With r2SCAN meta-GGA, we obtain for CrLaLi3N3 in R-3 a computed band gap of 0.65 eV.
Calculations on Pt3Hf in P63/mmc with r2SCAN meta-GGA yield a shear elastic modulus of 100.7 GPa and a Young's modulus E of 266 GPa.
Calculations on Os3Nb2Si in P63/mmc with r2SCAN meta-GGA yield a computed band gap of 0.00 eV.
Calculations on K3SbO4 in P2/c with HSE06 hybrid DFT yield an atomic volume of 16.3 Å³ per atom.
With GGA-PBE, we obtain for VNb3O6 in R-3 a ΔHf of -2.32 eV atom⁻¹.
With r2SCAN meta-GGA, we obtain for LuGdO2Te in Cmce a maximum local magnetic moment of 6.85 Bohr magnetons, a saturation magnetisation μ_0M_s of 0.00 T and an energy of the lowest non-ferromagnetic order relative to the ferromagnetic state of -3 meV per magnetic atom.
With r2SCAN meta-GGA, we obtain for NaGa2H7 in R-3 a ΔHf of -0.04 eV atom⁻¹.
With r2SCAN+rVV10, we obtain for PtPoO4 in P21/m a ΔHf of -0.81 eV atom⁻¹.